Computed values

amorphous In-Ga-Zn oxide (In:Ga:Zn = 1:4:1), Ga atom (bonded to 5 O; to 6 O without the defect; 2.30 Å from the defect) at an O vacancy (charge 0; the missing O was bonded to 1 In, 2 Ga and 1 Zn; nearest metals Ga at 1.5 Å, Zn at 1.7 Å, Ga at 2.3 Å, In at 2.3 Å and Ga at 3.5 Å) | HSE06 on r²SCAN geometries (remark: such values missed their lab check; a learned potential made the glass) | ⁷¹Ga C_Q 19.3 MHz
a single Co adatom on two layers of pseudomorphic Al on Ru(0001) | r²SCAN+rVV10 (remark: not checked against measurements; the adatom is metastable, as it's lower once it enters or rearranges the surface; the added element's arrangement is assumed) | Ed (hopping, easiest direction) 0.171 eV | adatom–surface atom exchange barrier, Eex 0.000 eV
bare monoclinic HfO2(001), C atom (bonded to 3 H and Si; one of 2 alike) of intact adsorbed SiMe2(NMe2)2, coverage 0.95 per nm² | PBEsol ΔSCF on r²SCAN+rVV10 geometries (remark: not checked against measurements; the surface is metastable, as it has a lower form; a bond of the surface opens) | C 1s BE shift referenced to C attached to 3 H and one Si in BDMADMS vapor 0.39 eV
amorphous indium gallium oxide with an atomic In:Ga ratio of 1:5, Ga atom (bonded to 4 O; to 5 O without the defect; 3.80 Å from the defect) at interstitial H (charge -1; as a hydroxyl; nearest metals Ga at 2.6 Å, Ga at 2.7 Å, Ga at 2.8 Å, Ga at 2.9 Å and Ga at 3.0 Å) | DFT-r2SCAN (remark: not checked against measurements; a learned potential made the glass; metals trap two of the electrons, and in HSE06 such forms are almost never as stable as charge +1; includes a lasting rearrangement of the glass; without the cell's charged background, about 0.2 eV higher per unit of positive charge; with the core hole its sign may differ) | initial-state contribution to the Ga 1s binding energy shift from the average over Ga atoms in the defect-free film 0.47 eV | initial-state Ga 1s core-level binding energy shift relative to the same atom in the defect-free structure 0.00 eV
single Ti atom adsorbed at the B step edge (triangular microfacet) of Pd(111) | DFT-PBEsol (remark: the adatom is metastable, as it's lower once it enters or rearranges the surface; the program warned about an electronic state) | energy change for attachment to the step from the lower terrace, relative to the terrace site -0.980 eV
CoSi2 (Fm-3m, #225), solute Be atoms, rich limits set by the pure elements or spontaneous vacancies, ignoring other compounds | PBEsol on r²SCAN geometries (remark: not checked against measurements) | equilibrium interstitial diffusion activation energy Q in the Co-rich limit, measured from its lowest-energy site 2.54 eV | equilibrium interstitial diffusion activation energy Q in the Si-rich limit, measured from its lowest-energy site 3.11 eV
single Ga impurity atom in low-density glassy SiO2, charge +2, Fermi level at mid-gap, mean over cells' lowest sites | PBEsol on r²SCAN geometries (remark: not checked against measurements; the glass is a bond-switching model) | incorporation energy with respect to bulk Ga 4.52 eV | E_sol (ref. free Ga atom) 1.46 eV
amorphous indium gallium zinc oxide with an atomic ratio of In:Ga:Zn = 1:1:4, O atom (neighbours Zn at 1.96 Å (which has 4 O), In at 2.09 Å (4 O), In at 2.12 Å (4 O), Zn at 2.45 Å (4 O); 2.56 Å from the defect) at an O vacancy holding one H (charge +1; as H on metal; the missing O was bonded to 1 In, 1 Ga and 2 Zn; nearest metals Ga at 1.8 Å, Zn at 2.0 Å, In at 2.5 Å, Zn at 2.6 Å and Ga at 3.2 Å) | DFT-r2SCAN (remark: not checked against measurements; a learned potential made the glass; without the cell's charged background, about 0.2 eV higher per unit of positive charge; with the core hole its sign may differ) | initial-state contribution to the O 1s binding energy shift from the average over O atoms in the defect-free film 1.22 eV | initial-state O 1s core-level binding energy shift relative to the same atom in the defect-free structure 0.42 eV
bare Ge(100), with buckled dimers (p(2×2)), C atom (bonded to 3 H and C; one of 4 alike) of intact adsorbed Si(OEt)4, coverage 0.78 per nm² | HSE06 ΔSCF on r²SCAN+rVV10 geometries (remark: its lab check passed, but had no case like this) | EB(C 1s) (adsorbate-free surface E_vac = 0, calibrated to one experimental line) 289.93 eV
amorphous gallium zinc oxide with an atomic Ga:Zn ratio of 1:1, O atom (bonded to 2 Ga and 2 Zn; to 2 Ga and 1 Zn without the defect; 3.68 Å from the defect) at interstitial H (charge -1; as a hydroxyl; nearest metals Zn at 2.3 Å, Zn at 2.4 Å, Ga at 2.6 Å, Zn at 2.9 Å and Ga at 2.9 Å) | DFT-r2SCAN (remark: not checked against measurements; a learned potential made the glass; metals trap two of the electrons; includes a lasting rearrangement of the glass; without the cell's charged background, about 0.2 eV higher per unit of positive charge; with the core hole its sign may differ) | initial-state contribution to the O 1s binding energy shift from the average over O atoms in the defect-free film 0.19 eV | initial-state O 1s core-level binding energy shift relative to the same atom in the defect-free structure 0.38 eV
bare Si0.5Ge0.5(100), with buckled dimers (p(2×2)), one impact of a neutral 5 eV H atom, incident along the normal, aimed at a point 0.1 Å from the highest Si atom, on a line that passes 0.10 Å from Si 0.9 Å below the top and 1.97 Å from Ge 3.1 Å below the top, slab at 0 K, at the moment of the greatest force on the projectile | RPBE on r²SCAN geometries (remark: not checked against measurements; one trajectory, not a mean) | potential energy referenced to the undisturbed surface and a distant projectile 4.93 eV
an O vacancy in amorphous Sn-Zn oxide (Sn:Zn = 2:1) | HSE06 (relaxed in HSE06) (remark: a learned potential made the glass; not checked against measurements; the RPA puts such levels lower in energy; some of its traps are shallow in r2SCAN, and may ionise in a larger cell) | standard deviation of the (+2/0) charge transition level over sites 0.45 eV | standard deviation over sites of the transition level ε(+2/0), including any exothermic hop at each charge 0.45 eV | std. dev. over sites of the (+2/0) charge-state transition level, both charges at a fixed site 0.25 eV
second saddle point on the path by which water, aided by NH3, cleaves the Si–Ge bond of the SiGe model compound SiH(OH)2-GeH3 in aqueous solution, 3 further explicit waters, etchant at 1 mol/L, associative path; at this point: Si-Ge breaks | B3LYP-D4/C-PCM | Si–Ge distance to the leaving group 2.972 angstrom | imaginary frequency magnitude 121 1/cm
GaN, complex of gallium-site boron and gallium-site manganese, in its lowest form at each charge | DFT-HSE06 (remark: not checked against measurements) | lowest eigenvalue of the elastic dipole tensor in charge state +1, with the Fermi level at the VBM (positive for lattice expansion) -21.4 eV | P2 (principal elastic dipole components ordered P1 ≤ P2 ≤ P3, positive = expansive), q = +1, EF = E_VBM -18.5 eV | largest eigenvalue of the defect force-dipole tensor at charge +1, with the Fermi level at the valence band edge (positive when the defect expands the lattice) -11.5 eV
hollow-site C adatom dangling bond backed by three Si near the SiO2/4H-SiC interface on the polar faces (model 3), 0.5 Å into the amorphous SiO2 from interface 1, the Si face, (0001), of 4H-SiC against SiO2, total charge 0, reaction: C-H → H in one of that atom's back bonds | RPBE + transition-state theory with a kT/h prefactor (remark: one path at one site in one model; the same calculation in HSE06 missed its lab check) | common logarithm of the forward rate coefficient in s⁻¹, with zero-point correction, at 125 °C -36.5 | common logarithm of the forward rate coefficient in s⁻¹, with zero-point correction, at 400 °C -16.1
AlN, complex of aluminum-site calcium and a hydrogen interstitial defect, charge -1, spin 1/2, about Cs symmetry | PBEsol on HSE06 geometries (remark: this charge is never the stable one) | sum of Al atomic spin populations 0.09 electrons | sum of Ca atomic spin populations 0.00 electrons | sum of H atomic spin populations 0.45 electrons | sum of N atomic spin populations 0.45 electrons
fully NH-covered TiN(111), with NH on the N sites that continue the bulk lattice, Ta atom (in C8H24N4Ta; bonded to 4 N, and to N of the surface) of the adsorbed product of the step N-H* + Ta(NMe2)5 → N-Ta(NMe2)4* + HNMe2, coverage 1.08 per nm² | RPBE ΔSCF on r²SCAN+rVV10 geometries (remark: not checked against measurements; an idealized termination; the product may have lower forms; less sure for a transition metal in a compound) | core-level Ta 4f7/2 binding-energy shift (relative to Ta bonded to 5 N in gaseous Ta(NMe2)5, after adding the adsorbate-free surface's work function) -2.02 eV
amorphous indium zinc oxide with an atomic In:Zn ratio of 2:1, O atom (bonded to 3 In and 1 Zn at 2.03 to 2.31 Å), defect-free, quenched sample 4 | r²SCAN with semicore states (remark: such values missed their lab check; a learned potential made the glass) | ¹⁷O NMR quadrupolar coupling parameter C_Q 2.82 MHz
the reaction SiH3Cl* → SiH3* + Cl* on Co/Si-terminated CoSi(100) precovered with 13.7 Si per nm², 1.17 nm² cell | optB88-vdW//rev-vdW-DF2 (remark: the same calculation in rev-vdW-DF2 missed its lab check on clean surfaces' barriers) | barrier height from the adsorbed reactant to the transition state 0.67 eV | transition-state energy relative to the separately adsorbed products 1.80 eV | Ea,app (from the gas-phase reactant) 0.23 eV
a shorted capacitor of polar (Pca21) Hf0.5Zr0.5O2 (001) on Ti-ended TiN(111) and under Au(111), 8 cation planes thick, ordered alloy, rock-salt TiN and fcc Au strained to fit the film, abrupt single-domain model, polarization counted from cubic fluorite, polarized away from the top interface, planes counted from the interface that the polarization points away from | r²SCAN+rVV10 (remark: not checked against measurements; the film became distorted at an interface) | average cation Bader charge in cation layer 7 2.55 e | average cation Bader charge in cation layer 8 2.01 e
clean Si(001)-2×1, strained by +1.5% in its plane, reaction Bi (second layer) + Si (top layer) → Bi (top layer) + Si (second layer) (direct exchange between the top two layers; the two bonded atoms swap places directly, with no adatom or vacancy to help), 2.44 nm² cell | transition-state theory on rev-vdW-DF2//r²SCAN+rVV10 (remark: not checked against measurements; a bare dimer is flat rather than buckled in some state; on this stretched face a flat dimer may be lower) | lg(k/s⁻¹), intermediate → TS, at 400 °C 6.9 | lg(k/s⁻¹), intermediate → TS, at 600 °C 8.3 | lg(k/s⁻¹), intermediate → TS, at 800 °C 9.2 | lg(k/s⁻¹), intermediate → TS, at 1000 °C 9.8
α-Al2O3 (R-3c, #167), complex of aluminum-site lanthanum and a native oxygen interstitial, charge -1, spin 1/2, about C1 symmetry, nucleus: Al with 6 O at 1.80 to 2.05 Å, 2.41 Å from the atom with the most spin | DFT-HSE06 (remark: this charge is never the stable one) | ²⁷Al quadrupolar coupling constant -6.62 MHz | asymmetry of the EFG tensor 0.81 | Voronoi atomic spin population ρ -0.006 electrons | PAW-sphere s spin population of the atom -0.002 electrons | integrated p spin density inside the atomic PAW sphere -0.003 electrons | d-orbital spin population in the atom's PAW sphere -0.001 electrons
an O vacancy near the interface of SiO2 on the polar faces of GaN, 6.1 Å into the amorphous SiO2 from interface 1, the Ga face, (0001), of GaN against SiO2, total charge 0, reaction: Si-Si + H2 → Si-H + H-Si | HSE06 + transition-state theory with a kT/h prefactor (remark: one path at one site in one model; may include a change elsewhere in the stack; not checked against measurements) | common logarithm of the forward rate coefficient in s⁻¹, with zero-point correction, at 125 °C -12.7 | common logarithm of the forward rate coefficient in s⁻¹, with zero-point correction, at 400 °C -2.0 | log10 kr (s⁻¹, ZPE-corrected, T = 125 °C) -34.8 | log10 kr (s⁻¹, ZPE-corrected, T = 400 °C) -15.0
bixbyite Y2O3, complex of yttrium-site germanium and yttrium-site silicon, charge 0, on the Y site with 6 O at 2.25 to 2.33 Å and the Y site with 6 O at 2.28 Å | DFT-r2SCAN | Bader effective charge of an individual Y atom at a distance of 4.7 Å from the defect center 2.20 e | Bader effective charge of an individual Y atom at a distance of 4.9 Å from the defect center 2.20 e | Bader effective charge of an individual Y atom at a distance of 5.1 Å from the defect center 2.19 e | Bader effective charge of an individual Y atom at a distance of 5.4 Å from the defect center 2.21 e